Computed values

- CH₂CH₂I on Ir(111): rev-vdW-DF2 net Bader charge on the adsorbate 0.13 e, work function change on adsorption (one adsorbate per 1.03 nm²) -1.04 eV, highest harmonic wavenumber of the adsorbate 3017 cm-1